First-principles data

* hexagonal SiC (#186), Si replacing C at the Si-core 90-degree Shockley partial dislocation in the basal plane, 4H polytype, Burgers vector 1/3⟨1-100⟩, line along ⟨11-20⟩, glide plane (0001), core structure: glide set, with the single-period reconstruction, one defect per 12.3 Å of line: r2SCAN (remark: this method missed its lab check in Si) binding energy to the dislocation (positive if they attract, Fermi level 0.51 eV above the valence band) 2.79 eV, binding energy to the dislocation (positive if they attract, Fermi level 2.07 eV above the valence band) 2.39 eV